Simulation summary

1. Cr at the W site of a free-standing 2H-phase Janus WSSe monolayer: r²SCAN+rVV10 (remark: such values missed their lab check) transition level above valence band (-1/-2) 2.58 eV, transition level below conduction band (-1/-2) -0.73 eV, transition level relative to the vacuum level (-1/-2) -3.09 eV
2. wurtzite beryllium monoxide (P6_3mc), Pt interstitial defect (Pt_i): HSE06 (remark: a lower state may be missing; spin-orbit coupling matters here, and is left out; less sure for a partly filled d or f shell; the host's gap may be too narrow; this method missed its lab check) transition level above valence band (+1/0) 3.49 eV, transition level below conduction band (+1/0) 6.07 eV, transition level above valence band (0/-2) 6.80 eV, transition level below conduction band (0/-2) 2.77 eV, transition level above valence band (-2/-4) 8.61 eV, transition level below conduction band (-2/-4) 0.95 eV
3. monoclinic zirconium(IV) oxide, Sr substitutional on Zr adjacent to a Nb substitutional on Zr (SrZr–NbZr), global-minimum configuration found for each charge state: HSE06 (remark: its two charges lie on unlike sites or axes; not checked against measurements) transition level above valence band (-1/-2) 4.25 eV, pressure coefficient of the transition level's height above the valence band (-1/-2) 7 meV/GPa, pressure coefficient of the transition level's depth below the conduction band (-1/-2) -10 meV/GPa
4. Y interstitial defect in hydrogenated amorphous silicon nitride with excess Si (SiN:H, 13 at.% H), ensemble mean over amorphous models, lowest-energy site in each: HSE06 on r²SCAN geometries (remark: not checked against measurements; the glass is a bond-switching model; a charge between them is left out, as it didn't stay on the guest) transition level above valence band (+3/+1) 0.51 eV
5. 4H-carborundum, vanadium substitutional on Si adjacent to a B substitutional on C, global-minimum configuration found for each charge state: HSE06 (remark: the pair may not be bound; not checked against measurements) transition level above valence band (-1/-2) 2.89 eV, pressure coefficient of the transition level's height above the valence band (-1/-2) 16 meV/GPa, pressure coefficient of the transition level's depth below the conduction band (-1/-2) -14 meV/GPa
6. hafnium zirconate (Cmmm), W substitutional on Hf (WHf): DD-RSH-CAM (remark: spin-orbit coupling matters here, and is left out; less sure for a partly filled d or f shell; a charge may not be stable; the carriers may be the host's own) transition level above valence band (-1/-2) 6.20 eV, transition level below conduction band (-1/-2) 0.32 eV, transition level above valence band (-2/-3) 6.42 eV, transition level below conduction band (-2/-3) 0.10 eV
7. low quartz (silicon(IV) oxide), Zr substitutional on Si adjacent to a Sn substitutional on Si (ZrSi–SnSi), global-minimum configuration found for each charge state: DD-r²SCAN (remark: the pair may not be bound; not checked against measurements) transition level above valence band (+1/0) 2.40 eV, pressure coefficient of the transition level's height above the valence band (+1/0) 129 meV/GPa, pressure coefficient of the transition level's depth below the conduction band (+1/0) 0 meV/GPa
8. zinc monoselenide, As substitutional on Se (AsSe), spin state with total moment 0 μB for defect charge +1 and 1 μB for defect charge 0: HSE06 transition level above valence band (+1/0) 0.20 eV, transition level below conduction band (+1/0) 2.22 eV
9. beta-moly disilicide, Mn interstitial defect (Mn_i): DD-RSH-CAM (remark: an unsure finite-size correction; a lower state may be missing; less sure for a partly filled d or f shell; a charge may not be stable; this method missed its lab check) transition level above valence band (+1/-1) 0.04 eV, transition level below conduction band (+1/-1) 0.32 eV
10. Al7BN8 (Cm), Gd substitutional on Al (GdAl), ordered compound, not a random alloy, Wyckoff site 4b, 4 × N at d_avg = 1.90 Å: DD-RSH-CAM (remark: the carriers may be the host's own; a charge may not be stable; 4f levels left out) transition level above valence band (-1/-2) 5.27 eV, transition level below conduction band (-1/-2) 0.62 eV
11. alpha-quartz germanium(IV) oxide (P3_121), Nb substitutional on Ge (NbGe): HSE06 (remark: less sure for a partly filled d or f shell; the host's gap may be too narrow; this method missed its lab check) transition level above valence band (+1/-1) 5.05 eV, transition level below conduction band (+1/-1) 0.53 eV
12. hexagonal La2O3 (P-3m1), Ge on La's site, net spin 1 μB at charge -2 and 0 μB at charge -3: HSE06 (remark: one charge is never the lowest (negative U); it has rearranged away from the named sites) transition level above valence band (-2/-3) 4.17 eV, transition level below conduction band (-2/-3) 1.07 eV
13. Al4Sb3As (P-43m), W on Al's site, an ordered alloy: DD-RSH-CAM (remark: spin-orbit coupling matters here, and is left out; less sure for a partly filled d or f shell) transition level above valence band (+1/0) 0.63 eV, transition level below conduction band (+1/0) 0.84 eV
14. monoclinic gallium sesquioxide, Si substitutional on O (SiO), Wyckoff position 4i, 3-fold coordinated by Ga, average bond length 1.87 Å: HSE06 (remark: an unsure finite-size correction; the host's gap may be too narrow) transition level above valence band (+6/+4) 2.27 eV, transition level below conduction band (+6/+4) 1.94 eV
15. bixbyite diindium trioxide (Ia-3), Ag substitutional on In (AgIn), at the In site with 6 O neighbors (average distance 2.18 Å), spin moment 1 μB in the +1 charge state and 0 μB in the 0 charge state, with the 0 charge state in a metastable structure: HISS (remark: this method missed its lab check) transition level above valence band (+1/0) 1.24 eV, transition level below conduction band (+1/0) 2.31 eV
16. rutile titanium(IV) oxide (P4_2/mnm), Mn substitutional on Ti (MnTi), spin state with total moment 4 μB for defect charge +1 and 3 μB for defect charge 0: HSE06 (remark: the same atoms are lower as another defect; depends on the cell's size; the host itself traps this carrier about as well) transition level above valence band (+1/0) 0.29 eV, transition level below conduction band (+1/0) 3.13 eV
17. cristobalite-like GeSe2 (I-42d), Pt on Ge's site: G0W0@r²SCAN + r²SCAN+rVV10 relaxation energies (remark: spin-orbit coupling matters here, and is left out; less sure for a partly filled d or f shell; not converged with the cell's size; not checked against measurements) transition level above valence band (-1/-2) 1.94 eV, transition level above valence band (-2/-3) 2.50 eV
18. PbZrO3 (Pbam), Ag on Zr's site: r²SCAN with HSE06 band edges (remark: less sure for a partly filled d or f shell; the host's gap is unsure) transition level above valence band (0/-1) 0.70 eV, transition level below conduction band (0/-1) 3.16 eV, transition level above valence band (-1/-2) 1.04 eV, transition level below conduction band (-1/-2) 2.82 eV, transition level above valence band (-2/-3) 1.31 eV, transition level below conduction band (-2/-3) 2.54 eV
19. F on Sb's site in free-standing monolayer antimonene (buckled honeycomb): r²SCAN+rVV10 + spin-orbit coupling (remark: the same atoms are lower as another defect; such values missed their lab check) transition level above valence band (+1/0) -0.67 eV, transition level below conduction band (+1/0) 1.90 eV, transition level relative to the vacuum level (+1/0) -5.47 eV, transition level above valence band (0/-1) 1.08 eV, transition level below conduction band (0/-1) 0.15 eV, transition level relative to the vacuum level (0/-1) -3.72 eV
20. sapphire (aluminum(III) oxide), Zr substitutional on Al (ZrAl), spin state with total moment 1 μB for defect charge 0 and 2 μB for defect charge -1: r²SCAN (remark: this method missed its lab check) transition level above valence band (0/-1) 6.55 eV, transition level below conduction band (0/-1) 0.60 eV
21. rutile SnO2 (P42/mnm), Re on Sn's site, in its lowest form at each charge: r²SCAN (remark: one charge would lose its carrier to a band; not checked against measurements) transition level above valence band (+1/0) 1.85 eV, pressure coefficient of the transition level's height above the valence band (+1/0) 14 meV/GPa, pressure coefficient of the transition level's depth below the conduction band (+1/0) 40 meV/GPa
22. aluminium nitride, N vacancy adjacent to an Al vacancy (VN–VAl), spin state with total moment 0 μB for defect charge 0 and 1 μB for defect charge -1: HSE06 transition level above valence band (0/-1) 2.39 eV, transition level below conduction band (0/-1) 3.21 eV
23. bixbyite dysprosium sesquioxide, Li substitutional on Dy (LiDy), site 8a, first coordination shell 6 × O, average site–O distance 2.28 Å: DD-RSH-CAM (remark: the carriers may be the host's own; a charge may not be stable; the host's gap may be too wide; 4f levels left out) transition level above valence band (+3/+2) 0.82 eV, transition level below conduction band (+3/+2) 5.91 eV
24. hafnium(IV) silicate (I4_1/amd), Ni substitutional on Hf (NiHf), spin state with total moment 3 μB for defect charge -1 and 2 μB for defect charge -2: r²SCAN (remark: this method missed its lab check) transition level above valence band (-1/-2) 1.31 eV, transition level below conduction band (-1/-2) 4.68 eV